DFT results

Task: estimate the PBEsol result for lanthanum-site strontium in calcium lanthanum cobalt germanide (CaLaCo$_4$Ge$_4$) (P4/mmm) (1/4 substitution).
Answer: energy of substitution 0.75 eV

Q: What does r2SCAN give for cadmium-site indium (site 3 of 3) in cadmium mercury zinc sulfide (Cd$_3$HgZn$_4$S$_8$) (Pm) (1/6 substitution)?
A: The energy of substitution is 0.95 eV.

Task: estimate the LDA result for selenium-site chlorine in yttrium scandium selenide (YScSe$_2$) (R$\bar{3}$m) (1/14 substitution) (remark: doubtful: it includes the strain energy of another functional's geometry).
Answer: energy of substitution 0.73 eV

Task: estimate the PET-OMat-S (machine-learned potential) result for lead-site beryllium in rock-salt lead monoselenide (1/16 substitution).
Answer: energy of substitution 0.39 eV

Task: estimate the r2SCAN result for gallium-site nickel in Ga$_2$Se$_2$Te (I4$_1$md) (1/16 substitution).
Answer: energy of substitution 1.99 eV

Q: What does HSE06 give for Ge substituting for Ga (next to 3 N) in Ga3Al3N2P4 (Pm) (1 in 6) (remark: doubtful: it includes the strain energy of another functional's geometry)?
A: The energy of substitution is 1.93 eV.

Q: What does WC give for Hf substituting for Sr (site 3 of 3) in Sr5CaZn6 (C2/m) (1 in 15) (remark: doubtful: it includes the strain energy of another functional's geometry)?
A: The energy of substitution is 0.43 eV.

Q: What does LDA give for La substituting for Zr in Rb2Ag2ZrS2Se2 (C2) (1 in 4) (remark: doubtful: it includes the strain energy of another functional's geometry)?
A: The energy of substitution is 1.71 eV.

Task: estimate the MS1 result for palladium-site nickel in Ca-Pd-Ag compound Ca$_4$PdAg (P4/mcc) (1/4 substitution) (remark: doubtful: it includes the strain energy of another functional's geometry).
Answer: energy of substitution 1.66 eV

Task: estimate the LDA result for strontium-site lead in BaSrAg$_2$Te$_2$F$_2$ (P4mm) (1/4 substitution) (remark: doubtful: it includes the strain energy of another functional's geometry).
Answer: energy of substitution 4.02 eV

Q: What does HSE06 give for chromium-site vanadium in strontium chromate(VI) (I4$_1$/a) (1/4 substitution)?
A: The energy of substitution is -0.93 eV.

Task: estimate the r²SCAN+SOC result for Zr substituting for La (6-fold site) in La3Al2 (P4/mbm) (1 in 18) (remark: doubtful: it includes the strain energy of another functional's geometry).
Answer: energy of substitution 0.71 eV

Task: estimate the SevenNet-0 (machine-learned potential) result for niobium-site tantalum in cubic niobium-three-tin (1/24 substitution).
Answer: energy of substitution 0.11 eV

Task: estimate the r2SCAN result for germanium-site silicon in inverse Heusler Fe$_2$CoGe (1/8 substitution).
Answer: energy of substitution -0.85 eV

Q: What does HSE06 give for calcium-site copper in calcium manganese fluoride (CaMnF$_6$) (R$\bar{3}$) (1/4 substitution) (remark: doubtful: it includes the strain energy of another functional's geometry)?
A: The energy of substitution is 7.70 eV.

Task: estimate the rVV10 result for hafnium-site tantalum in Be-Hf compound Be$_{17}$Hf$_2$ (R$\bar{3}$m) (1/4 substitution).
Answer: energy of substitution 0.35 eV

Q: What does r2SCAN give for cobalt-site iron in cobalt monotelluride (P4/nmm) (1/16 substitution) (remark: doubtful: it includes the strain energy of another functional's geometry)?
A: The energy of substitution is -1.16 eV.

Task: estimate the AM05 result for Bi substituting for Sb in In2Al2As3Sb (P3m1) (1 in 4) (remark: doubtful: it includes the strain energy of another functional's geometry).
Answer: energy of substitution 0.51 eV

Q: What does r2SCAN give for sulfur-site iodine (site 3 of 3) in MgCd$_3$S$_3$Se (Pm) (1/12 substitution)?
A: The energy of substitution is 1.75 eV.

Q: What does HSE06 give for nickel-site palladium in Y-Ni-Zn compound YNi$_4$Zn$_8$ (C2/m) (1/8 substitution)?
A: The energy of substitution is -0.80 eV.

Task: estimate the MACE-MPA-0 (machine-learned potential) result for silicon-site gallium in Sc$_5$SiS$_4$ (I4/m) (1/4 substitution).
Answer: energy of substitution 0.50 eV

Q: What does PBEsol give for ruthenium-site manganese in calcium ruthenium rhodium carbide (CaRuRhC$_2$) (I$\bar{4}$m2) (1/5 substitution)?
A: The energy of substitution is -0.57 eV.

Task: estimate the r²SCAN+SOC result for aluminum-site zinc in Zr-In-Al compound ZrIn$_2$Al (I4/mmm) (1/9 substitution) (remark: doubtful: it includes the strain energy of another functional's geometry).
Answer: energy of substitution 0.36 eV

Q: What does HSE06 give for Ni substituting for Zn in Sr3ZnN (R-3m) (1 in 7)?
A: The energy of substitution is 1.06 eV.